Computed values

According to PBEsol, Sn2SiGeO8 in Cmmm has an average distance d_avg from Si to the 6 nearest atoms of 1.827 Å.